DFT results

Within DFT (r2SCAN), the (0001) surface plane of yttrium(III) oxide (Y2O3) in R-3c (film thickness 15.2 Å) (remark: doubtful: it includes the strain energy of another functional's geometry) is found to have a γ_surf of 1.57 J/m^2. As measured, Y2O3 (cubic, Ia-3) has a mean surface energy of 1.66 J/m² (surface enthalpy).
The (100) surface of SnGeSiN4 in P21/m (14.2 Å film) was studied in DFT (PBE) (remark: doubtful: it includes the strain energy of another functional's geometry), where its γ_surf equals 1.75 J/m^2.
the NaSi2N3(110) surface in Cmc21 (film thickness 14.3 Å) was studied in DFT (PBE) (remark: doubtful: it includes the strain energy of another functional's geometry), where its γ_surf equals 1.34 J/m^2.
The (100) surface of InGaAlSb3 in Imm2 (4.4 Å film) was studied in DFT (PBEsol), where its γ_surf equals 0.46 J/m^2.
The (11-20) surface of TlInP2 in R3m (10.7 Å film) was studied in SevenNet-l3i5 (machine-learned potential), where its γ_surf equals 0.44 J/m^2.
the ordered W0.5Mo0.5Si2(100) surface in C2/m (film thickness 4.0 Å) was studied in DFT (PBE) (remark: doubtful: it includes the strain energy of another functional's geometry), where its γ_surf equals 2.33 J/m^2.
Within DFT (PBEsol), the FeB-type titanium monosilicide(100) surface in Pnma (film thickness 6.5 Å) is found to have a γ_surf of 2.56 J/m^2.
Within DFT (PBEsol), the hexagonal close-packed palladium(0001) surface (film thickness 9.1 Å) is found to have a γ_surf of 1.59 J/m^2. When Pd (fcc, Fm-3m) is measured, the mean surface energy is 2.1 J/m².
Within DFT (r2SCAN), the AgCu2Sn(010) surface in P21/m (film thickness 8.7 Å) (remark: doubtful: it includes the strain energy of another functional's geometry) is found to have a γ_surf of 0.73 J/m^2.
Within DFT (r2SCAN), the zinc blende aluminum arsenide(110) surface (film thickness 10.0 Å) is found to have a γ_surf of 0.86 J/m^2.
Within SevenNet-l3i5 (machine-learned potential), the NaAlGe(100) surface in P4/nmm (film thickness 8.3 Å) is found to have a γ_surf of 0.45 J/m^2.
The (101) surface of HfO2 in P42/nmc (11.9 Å film) was studied in DFT (PBE), where its γ_surf equals 1.10 J/m^2.
the LaSn2(100) surface in Cmmm (film thickness 4.5 Å) was studied in PET-OMAD-S (machine-learned potential), where its γ_surf equals 0.70 J/m^2.
Within DFT (r2SCAN), the HgCd2S2Se(11-20) surface in P3m1 (film thickness 6.4 Å) (remark: doubtful: it includes the strain energy of another functional's geometry) is found to have a γ_surf of 0.37 J/m^2.
Within rSCAN, the (100) surface of BaLiTeF in P4/nmm (8.9 Å film) (remark: doubtful: it includes the strain energy of another functional's geometry) is found to have a γ_surf of 0.61 J/m^2.
The (11-20) surface of In2SbBi in R3m (7.2 Å film) was studied in PET-MAD-S 1.6+D3(BJ) (machine-learned potential), where its γ_surf equals 0.53 J/m^2.
The (100) surface plane of hafnium germanate (HfGeO4) in Cmmm (film thickness 16.5 Å) was studied in DFT (PBE), where its γ_surf equals 0.83 J/m^2.
The (11-20) surface plane of dicalcium nitride (Ca2N) in R-3m (film thickness 3.6 Å) was studied in DFT (r2SCAN) (remark: doubtful: it includes the strain energy of another functional's geometry), where its γ_surf equals 0.73 J/m^2.
Within PBE+D4, the gamma-triphosphorus pentanitride(100) surface (film thickness 6.5 Å) is found to have a γ_surf of 3.82 J/m^2.
the Hf2ZrC3(001) surface in Immm (film thickness 19.5 Å) was studied in MACE-MPA-0 (machine-learned potential), where its γ_surf equals 3.27 J/m^2.
Within DFT (r2SCAN), the WC-type molybdenum mononitride(11-20) surface in P-6m2 (film thickness 4.3 Å) is found to have a γ_surf of 2.22 J/m^2.
the Mo3Sn(0001) surface in P63/mmc (film thickness 9.3 Å) was studied in DFT (PBEsol), where its γ_surf equals 1.65 J/m^2.
the PtNiSi2(010) surface in Pmc21 (film thickness 11.6 Å) was studied in DFT (PBEsol), where its γ_surf equals 2.33 J/m^2.
The (111) surface of vacancy-ordered double perovskite Rb2TeCl6 in Fm-3m (12.2 Å film) was studied in DFT-LDA (remark: doubtful: it includes the strain energy of another functional's geometry), where its γ_surf equals 0.11 J/m^2.
Within DFT (PBEsol), the (100) surface of beta-Sn in I41/amd (14.6 Å film) is found to have a γ_surf of 0.56 J/m^2. Experimentally, Sn (I41/amd) has a mean surface energy of 0.685 J/m² (in Sn vapour, wire stretching).
Within r²SCAN+SOC, the PdPb2(101) surface in I4/mcm (film thickness 4.5 Å) (remark: doubtful: it includes the strain energy of another functional's geometry) is found to have a γ_surf of 0.52 J/m^2.
Within EAM (force field), the TaW(100) surface in Cmmm (film thickness 9.6 Å) is found to have a γ_surf of 2.65 J/m^2.
The (001) surface of HfTi4N5 in I4/m (6.5 Å film) was studied in DFT (r2SCAN) (remark: doubtful: it includes the strain energy of another functional's geometry), where its γ_surf equals 1.52 J/m^2.
the SnSi4CGe4(100) surface in Imm2 (film thickness 5.7 Å) was studied in r²SCAN+D3(BJ) (remark: doubtful: it includes the strain energy of another functional's geometry), where its γ_surf equals 1.10 J/m^2.
The (100) surface of Ti3Pt3Ge2Si in I-4m2 (4.2 Å film) was studied in PET-OMat-S+D3(BJ) (machine-learned potential), where its γ_surf equals 2.21 J/m^2.
Within DFT (PBEsol), the (110) surface of B2 RuAl in Pm-3m (10.6 Å film) (remark: doubtful: it includes the strain energy of another functional's geometry) is found to have a γ_surf of 2.53 J/m^2.
the WMo2(10-10) surface in P-3m1 (film thickness 11.5 Å) was studied in DFT (PBEsol), where its γ_surf equals 3.36 J/m^2.